We ran ωB97X-D3(BJ) on the gas-phase conversion of TiHI3 to TiH2I2 via protonolysis by H2 with release of HI and found that its molar reaction entropy Δ_rS at T = 298 K and p = 1 bar is 37.0 J/(mol K) and its ΣZPE(products) − ΣZPE(reactants) is 0.3 kJ mol⁻¹.
When CO adsorbate on the clean (0001) surface of rhenium (intact molecule, surface coverage 0.95 nm^-2) is calculated with rev-vdW-DF2 (remark: the same calculation in r2SCAN+rVV10 missed its lab check), the energy of adsorption, negative when adsorption is favorable is -2.00 eV.
When C trapped at a vacancy of O in IrO2 [P42/mnm] (C next to 3 Ir and 1 O) is calculated with DFT-r2SCAN, the net Bader charge of carbon is -0.32 e and the C Bader volume is 9.2 Å³.
We ran DFT-r2SCAN on a pair made of a scandium-for-magnesium substitution and a boron-for-magnesium substitution in MgO (charge +2, Cs symmetry, local vibrational mode: the 3rd highest of 4, mostly of atoms other than the defect's B) and found that its fraction of the mode's kinetic energy on an O atom 1.41 Å from the defect's B (largest fraction among 3 such atoms) is 0.32, its fraction of the mode's kinetic energy on an O atom 1.41 Å from the defect's B (2nd largest fraction among 3 such atoms) is 0.31, its kinetic energy distribution (KED) fraction for the 3rd most contributing of 3 O atoms located 1.41 Å from the defect B is 0.31 and its KE(defect B)/KE(mode) is 0.04.
When the reaction In(CH3)3(g) → In(CH3)2* + CH3* (dissociative adsorption; In(CH3)2 goes to the N atom and CH3 to the In atom) at two bonded surface atoms (bare In and bare N) on bare InN(11-20) (1.40 nm² supercell) is calculated with r²SCAN+rVV10 (remark: this method missed its lab check on barriers; a lower path may exist; no saddle was found), the reaction barrier referenced to the starting point of the path is 0.00 eV.
We ran r²SCAN with semicore states on an O atom (bonded to 1 In and 2 Ga at 1.82 to 2.21 Å) (the highest in coupling of 3 such) in amorphous In-Ga mixed oxide with a molar In-to-Ga ratio of 1:5 (no defects, quench #6) (remark: such values missed their lab check; a learned potential made the glass) and found that its ¹⁷O QCC (C_Q) is 6.08 MHz.
We ran r²SCAN+rVV10 on the reaction W-O + H2S → W-SH + H-O of one molecule with one W-O bond in WO3 (amorphous) (representative scissile bond of 2.02 Å, attacked W center 5-fold coordinated by O, departing O 2-fold by W with a bond angle of 170°) (remark: barely checked against measurements; a learned potential made the glass; its cells are open ones, with large voids; probably about 0.2 eV too low, to judge by coupled cluster on molecules; the search is unsure in glasses with a metal; the attacked bond doesn't fully break) and found that its transition-state energy relative to the gas-phase molecule and pristine glass is 0.38 eV.
We ran DFT-r2SCAN on an O atom (neighbours Zn at 1.93 Å (which has 4 O), Zn at 2.10 Å (4 O), In at 2.13 Å (5 O), In at 2.42 Å (4 O); 3.05 Å from the defect) at an O vacancy with one H 2.5 Å away (charge -1; as H on metal; the missing O was bonded to 2 In and 2 Zn; the metals nearest to the vacant site are In at 1.6 Å, In at 1.9 Å, In at 2.5 Å, Zn at 2.5 Å and Zn at 2.8 Å) in a-In–Ga–Zn–O with cation ratio In:Ga:Zn = 5:1:6 (remark: not checked against measurements; a learned potential made the glass; it may ionize in a larger cell; metals trap two of the electrons, and in HSE06 such forms are almost never as stable as charge +1; includes a lasting rearrangement of the glass; without the cell's charged background, about 0.2 eV higher per unit of positive charge; with the core hole its sign may differ) and found that its O 1s binding energy shift without final-state effects, relative to the O average in the defect-free film is -0.22 eV and its ΔE_B(O 1s, initial state) with respect to the same site in the defect-free cell is -0.64 eV.
When a pair made of a scandium-for-zirconium substitution and a germanium-for-zirconium substitution in monoclinic ZrO2 [P21/c, #14] (spin-1/2 center with charge 0 and roughly C1 symmetry) is calculated with PBEsol on HSE06 geometries (remark: a lower, rearranged state exists), the combined contribution of all germanium atoms to the net spin magnetisation is 0.00 electrons, the combined contribution of all oxygen atoms to the net spin magnetisation is 1.01 electrons, the combined contribution of all scandium atoms to the net spin magnetisation is 0.01 electrons and the combined contribution of all zirconium atoms to the net spin magnetisation is -0.01 electrons.
We ran r²SCAN molecular dynamics on the recoil ejection of S from the surface of S-substituted monoclinic HfO2(-111) (0.8 S/nm² on O sites, starting from the bare surface) (outward normal impulse on an outermost sulfur atom bound to the surface via 3 hafnium neighbors, recoil energy 8.819 eV, one trajectory in a 1.31 nm² simulation cell at 0 K) and found that its potential energy gain after 7.54 fs is 1.03 eV, its potential energy gain after 15.91 fs is 3.08 eV, its potential energy gain after 24.18 fs is 4.77 eV, its potential energy gain after 36.7 fs is 6.38 eV, its potential energy gain after 52.91 fs is 7.18 eV and its potential energy gain after 70.91 fs is 7.47 eV.
We ran r²SCAN+rVV10//rev-vdW-DF2 on the elementary step SiH4* → SiH3* + H* on TaSi2(10-12) (Si termination) with N(CH3)2 pre-adsorbed at 3.9 per nm² (supercell area of 1.53 nm²) (remark: the same calculation in rev-vdW-DF2 missed its lab check on clean surfaces' barriers; the surface itself rearranges; the layer rearranges into a higher form than its reference, and a lower one may exist) and found that its reverse barrier height, E_b,rev, from products at infinite separation on the surface is 0.63 eV.
When Mo(CO)6 adsorbate on the clean (0001) surface of titanium (intact molecule, surface coverage 0.84 nm^-2) is calculated with vdW-DF2 (remark: at best metastable, as a reacted form is lower in r2SCAN+rVV10), the shortest Mo_ads–Ti_surf bond distance is 2.77 angstrom.
We ran ωB97M-V/SMD//B3LYP-D4 on the reaction of H3PO4 with Ti(OH)3(OTiF2(OH)) in water to give TiF2(OH)(OP(O)(OH)2) and Ti(OH)4 (non-ionized species at 1 mol·L⁻¹ in pure water, solvent not modeled explicitly) (remark: checked against only a few measurements) and found that its Δ_rG(25 °C) is 12.4 kJ mol⁻¹ and its electronic energy change of the reaction is 26.4 kJ mol⁻¹.
We ran HISS on near-interface As vacancy in Al2O3/In0.5Ga0.5As(110) (9.1 Å into the In0.5Ga0.5As from interface 2, the lower (110) face of In0.5Ga0.5As against Al2O3, at a site bonded to 2 Ga + 2 In, Fermi level at the VBM of In0.5Ga0.5As, against grey As) (remark: one site in one model; the defect moves or rebonds away from this site; not checked against measurements) and found that its defect formation energy in charge state -3 is 6.84 eV.
When interstitial Li in cristobalite-like GeSe2 [I-42d] (in the growth that favours it most, with chemical potentials relative to the elements of -2.03 eV for Li) is calculated with r²SCAN+rVV10 with HSE06 band edges (remark: a lower state may be missing; not checked against measurements), the ΔE_f(q = +1) with the Fermi energy at the VBM is -0.93 eV and the E_form (E_F at midgap) is 0.26 eV.
We ran r²SCAN ΔSCF on r²SCAN+rVV10 geometries on a Si atom (in C3H9ClSbSeSi; bonded to 3 C and Se) of the adsorbed product of the step O-SbCl2* + Se(SiMe3)2 → O-SbCl(Se(SiMe3))* + SiMe3Cl (earlier: SbCl3 binds at O-H and loses Cl as HCl) on α-cristobalite SiO2(101) with 4.9 Q³ silanols/nm² (at a coverage of 0.61/nm²) (remark: not checked against measurements; the product may have lower forms; less sure, as electrons probably drifted into a level that the hole pulls down) and found that its core-level Si 2p3/2 binding-energy shift (relative to Si bonded to 3 C and Se in gaseous Se(SiMe3)2) is -0.13 eV and its final-state (screening) part of the Si 2p3/2 shift (relative to Si bonded to 3 C and Se in gaseous Se(SiMe3)2) is -0.57 eV.
When a C atom (in C2H5Ga; bonded to 2 H, C and Ga) of the adsorbed product of the step O-H* + O-GaEt2* → (O)2GaEt* + C2H6 (earlier: GaEt3 binds at O-H and loses Et as C2H6) on hydroxylated β-Ga2O3(010) surface with 5.8 terminal and 5.8 bridging OH groups per nm² (at a coverage of 0.73/nm²) is calculated with PBEsol ΔSCF on r²SCAN+rVV10 geometries (remark: not checked against measurements; the product may have lower forms), the C 1s binding energy shift referenced to C bonded to 2 H, C and Ga in gaseous triethylgallium is -0.93 eV.
When an O atom (bonded to 4 In; 3.38 Å from the defect) at an O vacancy holding one H (charge -1; as H on metal; the missing O was bonded to 4 In; nearest metals In at 2.0 Å, In at 2.3 Å, In at 2.3 Å, In at 2.3 Å and In at 3.6 Å) in amorphous In-Ga mixed oxide with a molar In-to-Ga ratio of 3:1 is calculated with LAK on r²SCAN geometries (remark: such values missed their lab check; a learned potential made the glass; it may ionize in a larger cell; metals trap two of the electrons, and in HSE06 such forms are almost never as stable as charge +1), the ¹⁷O QCC (C_Q) is -1.55 MHz.
When an extra Rh atom in amorphous SiO2 of ordinary density, built by bond switching (charge +2, Fermi level at mid-gap, mean over cells' lowest sites) is calculated with PBEsol on r²SCAN geometries (remark: not checked against measurements; the glass is a bond-switching model), the heat of solution relative to bulk Rh is 6.49 eV and the incorporation energy relative to an isolated Rh atom is -0.19 eV.
We ran HSE06-D3(BJ)//r²SCAN+rVV10 on the reaction H* + H* → H2(g) (recombinative desorption) at two bonded surface atoms (In-H and P-H) on otherwise clean InP(110) (1.47 nm² cell) (remark: r2SCAN+rVV10 missed its lab check on barriers; a higher saddle may lie on the way) and found that its E_act is 1.74 eV and its backward barrier from the adsorbed products is 1.52 eV.
When the gas-phase reaction MoCl5 + SiH(OSiH3)3 → MoHCl4 + SiCl(OSiH3)3 (second reactant: a molecular model of a hydride; surface modeled: silica) is calculated with ωB97X-D3(BJ), the molar reaction entropy Δ_rS at T = 298 K and p = 1 bar is 23.3 J/(mol K).
We ran DFT-HSE06 on the chromium interstitial in Y3Al5O12 garnet (remark: a lower state may be missing; less sure for a partly filled d or f shell; the host's gap may be too narrow; this method missed its lab check) and found that its (4+/3+) defect level above the top of the valence band is 0.89 eV, its (4+/3+) defect level below the bottom of the conduction band is 5.39 eV, its (3+/2+) defect level above the top of the valence band is 3.19 eV, its (3+/2+) defect level below the bottom of the conduction band is 3.09 eV, its (2+/+) defect level above the top of the valence band is 4.61 eV and its (2+/+) defect level below the bottom of the conduction band is 1.67 eV.
When a technetium-for-aluminum substitution in AlN (charge +2, spin 1, about C3v symmetry, nucleus: Tc with 4 N at 1.89 to 1.94 Å, part of the defect and with the most spin) is calculated with DD-PBE0 on HSE06 geometries (remark: transition-metal guests' couplings missed their lab check; the orbital term is left out, and may be large), the isotropic ⁹⁹Tc hyperfine coupling a is -280 MHz and the technetium-99 anisotropic hyperfine coupling b (A∥ = a + 2b) is 25.6 MHz.
We ran r²SCAN+rVV10 on an antiparallel bilayer of H-WTe2 on SnS2 in AbC BaB stacking (bottom-up stacking notation, uppercase anions, strained into a commensurate 1×1 cell) (remark: not checked against measurements; rough, as the gap is nearly or fully closed) and found that its energy relative to AbC AcA stacking is 25.29 meV per unit cell, its d_int (distance between the layers' facing atomic planes) is 3.395 angstrom, its Δφ (electrostatic potential in vacuum, above minus below) is 188.4 mV, its in-plane rigid-layer mode frequency is 12.2 cm-1, its out-of-plane rigid-layer mode frequency is 25.9 cm-1 and its 2D electron density lost by the bottom layer to the top layer is -6.06 ×10¹² cm⁻².
When gaseous Ir(C2H4)(CO) (name: carbonyl(ethylene)iridium) is calculated with G0W0@ωB97X-D3(BJ)//ωB97X-D3(BJ) (remark: not checked against measurements), the binding energy of occupied level 13, counted from the highest, with levels of like energy grouped is 16.7 eV, the binding energy of occupied level 14, counted from the highest, with levels of like energy grouped is 18.7 eV, the binding energy of occupied level 15, counted from the highest, with levels of like energy grouped is 20.1 eV, the binding energy of occupied level 16, counted from the highest, with levels of like energy grouped is 25.1 eV and the binding energy of occupied level 17, counted from the highest, with levels of like energy grouped is 34.5 eV.
We ran LAK on r²SCAN geometries on a Zn atom (bonded to 4 O; to 5 O without the defect; 2.39 Å from the defect) at an O vacancy (charge 0; the missing O was bonded to 3 In and 2 Zn; nearest metals In at 1.5 Å, In at 2.3 Å, In at 2.4 Å, Zn at 2.4 Å and Zn at 2.5 Å) in a-In–Ga–Zn–O with cation ratio In:Ga:Zn = 4:1:1 (remark: such values missed their lab check; a learned potential made the glass) and found that its ⁶⁷Zn NQCC (C_Q) is 19.2 MHz.
When cleavage along a (111) plane doped with Sn at Au sites in Au [Fm-3m, #225] (Γ_Sn = 3.39 nm⁻² (1 per 4 primitive 2D cells), cell charge q = 0, cleavage between atomic planes spaced by 2.38 Å, pre-cleavage state with Sn in the host) is calculated with DFT-r2SCAN (remark: estimated from the stress that remains), the out-of-plane expansion at the sheet is 0.12 angstrom.
We ran r²SCAN on HSE06 geometries on substitutional beryllium in cubic diamond (C) (charge -1, spin 1/2, about C3v symmetry, nucleus: C with 3 C at 1.50 to 1.53 Å and 1 Be at 1.63 Å, 2.72 Å from the atom with the most spin, mean of 3 alike) and found that its ∫(ρ↑ − ρ↓) dV over the atom's Voronoi cell is 0.042 electrons.
When Co diffusion along the (10-13)[1-210] symmetric tilt grain boundary in hcp Ru is calculated with RPBE (remark: the same calculation in r2SCAN missed its lab check), the relative energy of substitutional Co, referenced to the most stable Co state there is 0.00 eV, the substitutional cobalt–ruthenium vacancy pair energy relative to the most stable cobalt state there is 1.86 eV and the interstitial or interstitialcy Co defect energy, with the most stable Co state there as zero is 2.41 eV.
We ran DFT-HSE06 on C on O's site with added H near the interface of amorphous HfO2 on amorphous InGaZnO4 (1.0 Å into the amorphous InGaZnO4 from interface 2) (remark: one site in one model; one charge is only metastable; the passivant doesn't stay bonded at the defect; includes a wider rearrangement of the stack; an unsure charge correction; this method missed its lab check) and found that its +7/+6 trap level above the valence band edge of amorphous InGaZnO4 is 3.97 eV and its +5/+4 trap level above the valence band edge of amorphous InGaZnO4 is 4.23 eV.
We ran DFT-HSE06 on a rhenium-for-cadmium substitution in CdTe and found that its shortest Re–Te bond length, q = +2 is 2.57 angstrom, its distance of the Re atom from the lattice site, charge +2 is 0.04 angstrom, its shortest Re–Te bond length, q = 0 is 2.75 angstrom and its distance of the Re atom from the lattice site, charge 0 is 0.03 angstrom.
We ran DD-PBE0 on r²SCAN geometries on an extra Ir atom in porous organosilicate glass (SiCOH) with two methyl groups to three Si (charge -1, Fermi level at mid-gap, mean over cells' lowest sites) (remark: not checked against measurements; the glass is a bond-switching model) and found that its incorporation energy relative to an isolated Ir atom is 0.18 eV.